Simulation summary

Formula & Symmetry & Case & Functional & Remark & Result \\
\hline
TaNiB2 & Pnma & r2SCAN structure, axes b < a < c & r²SCAN + Boltzmann transport with a constant relaxation time & this method missed its lab check on Hall coefficients for a constant mean free path; a component's sign depends on the scattering that is assumed; so anisotropic that a polycrystal's value can lie far from the mean & normal Hall coefficient at 295 K (low field along a, negative for n-type conduction) -1.42 ×10⁻¹⁰ m³/C; ordinary Hall coefficient R0 at 295 K in a weak field parallel to b (negative for electron-like carriers) 7.91 ×10⁻¹⁰ m³/C; weak-field ordinary Hall constant at 295 K for a c-axis field (positive if hole-like) 0.304 ×10⁻¹⁰ m³/C; orientationally averaged weak-field ordinary Hall coefficient at 295 K 2.26 ×10⁻¹⁰ m³/C \\
YCu2Sn2 & P4/nmm & r2SCAN structure & r²SCAN with spin–orbit coupling + Boltzmann transport with a constant relaxation time & the same calculation in r2SCAN missed its lab check on Hall coefficients for a constant mean free path & normal Hall coefficient at 295 K (low field along a, negative for n-type conduction) 1.76 ×10⁻¹⁰ m³/C; weak-field ordinary Hall constant at 295 K for a c-axis field (positive if hole-like) 1.33 ×10⁻¹⁰ m³/C; orientationally averaged weak-field ordinary Hall coefficient at 295 K 1.62 ×10⁻¹⁰ m³/C \\
monoclinic Sc₃OsC₄ & C2/m, #12 & r2SCAN-relaxed structure, b < c < a & r²SCAN + Boltzmann transport with a constant mean free path & this method missed its lab check; may not be converged; the bands' parts of the mean Hall coefficient nearly cancel, so unequal scattering could change even its sign; so anisotropic that a polycrystal's value can lie far from the mean & orientationally averaged weak-field ordinary Hall coefficient at 295 K 0.858 ×10⁻¹⁰ m³/C \\
Ba7Al4Ge9 & Fmm2 & r2SCAN structure, axes c < a < b & LAK + Boltzmann transport with a constant mean free path & the same calculation in r2SCAN missed its lab check; so anisotropic that a polycrystal's value can lie far from the mean & normal Hall coefficient at 295 K (low field along a, negative for n-type conduction) 9.86 ×10⁻¹⁰ m³/C; ordinary Hall coefficient R0 at 295 K in a weak field parallel to b (negative for electron-like carriers) 3.27 ×10⁻¹⁰ m³/C; weak-field ordinary Hall constant at 295 K for a c-axis field (positive if hole-like) -49.4 ×10⁻¹⁰ m³/C; orientationally averaged weak-field ordinary Hall coefficient at 295 K -12.1 ×10⁻¹⁰ m³/C \\
ZrCuGe & Pnma & r2SCAN structure, axes b < a < c & r²SCAN with spin–orbit coupling + Boltzmann transport with a constant relaxation time & the same calculation in r2SCAN missed its lab check on Hall coefficients for a constant mean free path & normal Hall coefficient at 295 K (low field along a, negative for n-type conduction) 4.39 ×10⁻¹⁰ m³/C; ordinary Hall coefficient R0 at 295 K in a weak field parallel to b (negative for electron-like carriers) 3.54 ×10⁻¹⁰ m³/C; weak-field ordinary Hall constant at 295 K for a c-axis field (positive if hole-like) 2.90 ×10⁻¹⁰ m³/C; orientationally averaged weak-field ordinary Hall coefficient at 295 K 3.61 ×10⁻¹⁰ m³/C \\
Mo2GaC MAX phase & P63/mmc & r2SCAN structure & r²SCAN + Boltzmann transport with a constant mean free path & this method missed its lab check; the mean Hall coefficient's sign depends on the scattering that is assumed; the bands' parts of the mean Hall coefficient nearly cancel, so unequal scattering could change even its sign; so anisotropic that a polycrystal's value can lie far from the mean & normal Hall coefficient at 295 K (low field along a, negative for n-type conduction) -0.797 ×10⁻¹⁰ m³/C; weak-field ordinary Hall constant at 295 K for a c-axis field (positive if hole-like) 0.346 ×10⁻¹⁰ m³/C; orientationally averaged weak-field ordinary Hall coefficient at 295 K -0.416 ×10⁻¹⁰ m³/C \\
tetragonal LaB₂C₂ & P4/mbm, #127 & r2SCAN-optimized geometry & HSE06 + Boltzmann transport with a constant mean free path & the same calculation in r2SCAN missed its lab check & normal Hall coefficient at 295 K (low field along a, negative for n-type conduction) -2.86 ×10⁻¹⁰ m³/C; weak-field ordinary Hall constant at 295 K for a c-axis field (positive if hole-like) -3.08 ×10⁻¹⁰ m³/C; orientationally averaged weak-field ordinary Hall coefficient at 295 K -2.93 ×10⁻¹⁰ m³/C \\
cubic Sc₄Rh₇Ge₆ & Im3̄m, #229 & r2SCAN-optimized geometry & PBEsol + Boltzmann transport with a constant mean free path & the same calculation in r2SCAN missed its lab check & normal Hall coefficient at 295 K (low field, negative for n-type conduction) 5.09 ×10⁻¹⁰ m³/C \\
Ti2PbC & P63/mmc & r2SCAN structure & r²SCAN with spin–orbit coupling + Boltzmann transport with a constant relaxation time & the same calculation in r2SCAN missed its lab check on Hall coefficients for a constant mean free path; so anisotropic that a polycrystal's value can lie far from the mean & normal Hall coefficient at 295 K (low field along a, negative for n-type conduction) -7.15 ×10⁻¹⁰ m³/C; weak-field ordinary Hall constant at 295 K for a c-axis field (positive if hole-like) -1.81 ×10⁻¹⁰ m³/C; orientationally averaged weak-field ordinary Hall coefficient at 295 K -5.37 ×10⁻¹⁰ m³/C \\
orthorhombic ZrNiSi & Pnma, #62 & relaxed using the r2SCAN functional, b the shortest axis and c the longest & LAK + Boltzmann transport with a constant relaxation time & the same calculation in r2SCAN missed its lab check on Hall coefficients for a constant mean free path & normal Hall coefficient at 295 K (low field along a, negative for n-type conduction) -110 ×10⁻¹⁰ m³/C; ordinary Hall coefficient R0 at 295 K in a weak field parallel to b (negative for electron-like carriers) 26.1 ×10⁻¹⁰ m³/C; weak-field ordinary Hall constant at 295 K for a c-axis field (positive if hole-like) 67.2 ×10⁻¹⁰ m³/C; orientationally averaged weak-field ordinary Hall coefficient at 295 K -5.42 ×10⁻¹⁰ m³/C \\
orthorhombic tungsten digermanide (WGe₂) & Pnma, #62 & relaxed using the r2SCAN functional, b the shortest axis and c the longest & PBEsol + Boltzmann transport with a constant mean free path & the same calculation in r2SCAN missed its lab check; a component's sign depends on the scattering that is assumed & normal Hall coefficient at 295 K (low field along a, negative for n-type conduction) 10.9 ×10⁻¹⁰ m³/C; ordinary Hall coefficient R0 at 295 K in a weak field parallel to b (negative for electron-like carriers) -37.7 ×10⁻¹⁰ m³/C; weak-field ordinary Hall constant at 295 K for a c-axis field (positive if hole-like) 3.55 ×10⁻¹⁰ m³/C; orientationally averaged weak-field ordinary Hall coefficient at 295 K -7.75 ×10⁻¹⁰ m³/C \\
tetragonal NaAlGe & P4/nmm, #129 & r2SCAN-optimized geometry & HSE06 + Boltzmann transport with a constant relaxation time & the same calculation in r2SCAN missed its lab check on Hall coefficients for a constant mean free path; so anisotropic that a polycrystal's value can lie far from the mean & normal Hall coefficient at 295 K (low field along a, negative for n-type conduction) 147 ×10⁻¹⁰ m³/C; weak-field ordinary Hall constant at 295 K for a c-axis field (positive if hole-like) -70.7 ×10⁻¹⁰ m³/C; orientationally averaged weak-field ordinary Hall coefficient at 295 K 74.6 ×10⁻¹⁰ m³/C \\
LiCa2Ge3 & Pnnm & r2SCAN structure, axes c < a < b & r²SCAN + Boltzmann transport with a constant mean free path & this method missed its lab check; so anisotropic that a polycrystal's value can lie far from the mean; numerically unsure, as it hardly conducts in one direction & normal Hall coefficient at 295 K (low field along a, negative for n-type conduction) 0.762 ×10⁻¹⁰ m³/C; ordinary Hall coefficient R0 at 295 K in a weak field parallel to b (negative for electron-like carriers) 13.8 ×10⁻¹⁰ m³/C; weak-field ordinary Hall constant at 295 K for a c-axis field (positive if hole-like) 13.7 ×10⁻¹⁰ m³/C; orientationally averaged weak-field ordinary Hall coefficient at 295 K 9.41 ×10⁻¹⁰ m³/C \\
Au3In & Pmmn & r2SCAN structure, axes a < c < b & r²SCAN + Boltzmann transport with a constant mean free path & this method missed its lab check; the mean Hall coefficient's sign depends on the scattering that is assumed; the bands' parts of the mean Hall coefficient nearly cancel, so unequal scattering could change even its sign & normal Hall coefficient at 295 K (low field along a, negative for n-type conduction) -0.412 ×10⁻¹⁰ m³/C; ordinary Hall coefficient R0 at 295 K in a weak field parallel to b (negative for electron-like carriers) 0.914 ×10⁻¹⁰ m³/C; weak-field ordinary Hall constant at 295 K for a c-axis field (positive if hole-like) 0.493 ×10⁻¹⁰ m³/C; orientationally averaged weak-field ordinary Hall coefficient at 295 K 0.332 ×10⁻¹⁰ m³/C \\
orthorhombic YCoAl₂ & Cmcm, #63 & relaxed using the r2SCAN functional, a the shortest axis and b the longest & PBEsol + Boltzmann transport with a constant relaxation time & the same calculation in r2SCAN missed its lab check on Hall coefficients for a constant mean free path & normal Hall coefficient at 295 K (low field along a, negative for n-type conduction) -2.23 ×10⁻¹⁰ m³/C; ordinary Hall coefficient R0 at 295 K in a weak field parallel to b (negative for electron-like carriers) 1.83 ×10⁻¹⁰ m³/C; weak-field ordinary Hall constant at 295 K for a c-axis field (positive if hole-like) -0.568 ×10⁻¹⁰ m³/C; orientationally averaged weak-field ordinary Hall coefficient at 295 K -0.322 ×10⁻¹⁰ m³/C \\
cubic Hf₂Rh & Fd3̄m, #227 & r2SCAN-optimized geometry & LAK + Boltzmann transport with a constant mean free path & the same calculation in r2SCAN missed its lab check; the mean Hall coefficient's sign depends on the scattering that is assumed; may not be converged & normal Hall coefficient at 295 K (low field, negative for n-type conduction) 0.226 ×10⁻¹⁰ m³/C \\
orthorhombic Li₂PtH₂ & Immm, #71 & r²SCAN geometry, a < b < c setting & r²SCAN + Boltzmann transport with a constant relaxation time & this method missed its lab check on Hall coefficients for a constant mean free path; the mean Hall coefficient's sign depends on the scattering that is assumed; so anisotropic that a polycrystal's value can lie far from the mean; numerically unsure, as it hardly conducts in one direction & normal Hall coefficient at 295 K (low field along a, negative for n-type conduction) -0.468 ×10⁻¹⁰ m³/C; ordinary Hall coefficient R0 at 295 K in a weak field parallel to b (negative for electron-like carriers) 6.27 ×10⁻¹⁰ m³/C; weak-field ordinary Hall constant at 295 K for a c-axis field (positive if hole-like) -0.773 ×10⁻¹⁰ m³/C; orientationally averaged weak-field ordinary Hall coefficient at 295 K 1.68 ×10⁻¹⁰ m³/C \\
orthorhombic La₁₁Ni₄In₉ & Cmmm, #65 & crystal structure from r2SCAN, cell edges c, a, b in order of increasing length & LAK + Boltzmann transport with a constant relaxation time & the same calculation in r2SCAN missed its lab check on Hall coefficients for a constant mean free path; the mean Hall coefficient's sign depends on the scattering that is assumed; may not be converged; so anisotropic that a polycrystal's value can lie far from the mean & normal Hall coefficient at 295 K (low field along a, negative for n-type conduction) -8.13 ×10⁻¹⁰ m³/C; ordinary Hall coefficient R0 at 295 K in a weak field parallel to b (negative for electron-like carriers) -8.12 ×10⁻¹⁰ m³/C; weak-field ordinary Hall constant at 295 K for a c-axis field (positive if hole-like) -22.7 ×10⁻¹⁰ m³/C; orientationally averaged weak-field ordinary Hall coefficient at 295 K -13.0 ×10⁻¹⁰ m³/C \\
hexagonal La₂Ni₂I & P6̄m2, #187 & r2SCAN-optimized geometry & LAK + Boltzmann transport with a constant relaxation time & the same calculation in r2SCAN missed its lab check on Hall coefficients for a constant mean free path; without dispersion, so weakly bound layers or chains may lie too far apart; the mean Hall coefficient's sign depends on the scattering that is assumed; so anisotropic that a polycrystal's value can lie far from the mean & normal Hall coefficient at 295 K (low field along a, negative for n-type conduction) -2.89 ×10⁻¹⁰ m³/C; weak-field ordinary Hall constant at 295 K for a c-axis field (positive if hole-like) 10.4 ×10⁻¹⁰ m³/C; orientationally averaged weak-field ordinary Hall coefficient at 295 K 1.54 ×10⁻¹⁰ m³/C \\
rock salt lanthanum monotelluride & Fm3̄m, #225 & r2SCAN-optimized geometry & LAK + Boltzmann transport with a constant mean free path & the same calculation in r2SCAN missed its lab check; without dispersion, so weakly bound layers or chains may lie too far apart & normal Hall coefficient at 295 K (low field, negative for n-type conduction) -3.36 ×10⁻¹⁰ m³/C \\
tetragonal LaRuSi & P4/nmm, #129 & r2SCAN-optimized geometry & HSE06 + Boltzmann transport with a constant mean free path & the same calculation in r2SCAN missed its lab check; a component's sign depends on the scattering that is assumed & normal Hall coefficient at 295 K (low field along a, negative for n-type conduction) 1.13 ×10⁻¹⁰ m³/C; weak-field ordinary Hall constant at 295 K for a c-axis field (positive if hole-like) 3.19 ×10⁻¹⁰ m³/C; orientationally averaged weak-field ordinary Hall coefficient at 295 K 1.82 ×10⁻¹⁰ m³/C \\
monoclinic Rb₃Cu₈Se₆ & C2/m, #12 & r2SCAN-relaxed structure, b < c < a & PBEsol + Boltzmann transport with a constant relaxation time & the same calculation in r2SCAN missed its lab check on Hall coefficients for a constant mean free path; so anisotropic that a polycrystal's value can lie far from the mean & orientationally averaged weak-field ordinary Hall coefficient at 295 K 5.50 ×10⁻¹⁰ m³/C \\
LaPd2Al2 & P4/nmm & r2SCAN structure & LAK + Boltzmann transport with a constant mean free path & the same calculation in r2SCAN missed its lab check; the mean Hall coefficient's sign depends on the scattering that is assumed; so anisotropic that a polycrystal's value can lie far from the mean & normal Hall coefficient at 295 K (low field along a, negative for n-type conduction) -0.800 ×10⁻¹⁰ m³/C; weak-field ordinary Hall constant at 295 K for a c-axis field (positive if hole-like) 0.743 ×10⁻¹⁰ m³/C; orientationally averaged weak-field ordinary Hall coefficient at 295 K -0.286 ×10⁻¹⁰ m³/C \\
orthorhombic SrAuCd & Pnma, #62 & relaxed using the r2SCAN functional, b the shortest axis and c the longest & HSE06 + Boltzmann transport with a constant mean free path & the same calculation in r2SCAN missed its lab check & normal Hall coefficient at 295 K (low field along a, negative for n-type conduction) 3.97 ×10⁻¹⁰ m³/C; ordinary Hall coefficient R0 at 295 K in a weak field parallel to b (negative for electron-like carriers) -2.93 ×10⁻¹⁰ m³/C; weak-field ordinary Hall constant at 295 K for a c-axis field (positive if hole-like) 3.04 ×10⁻¹⁰ m³/C; orientationally averaged weak-field ordinary Hall coefficient at 295 K 1.36 ×10⁻¹⁰ m³/C \\